{"formula": "tetragonal Ni3PtPd3Mn", "sg": "#115", "xc": "DFT-r2SCAN", "remark": "doubtful", "volume per atom [A^3/atom]": 13.4}